First-principles data

1. AgIn2SbTe2 in I-4m2: PBEsol C44 21.49 GPa, Poisson's ratio (Hill) 0.337, longitudinal sound velocity vl (polycrystalline) 3.324 km s⁻¹, vt (polycrystal) 1.647 km s⁻¹, Debye temperature derived from elastic moduli 170.6 K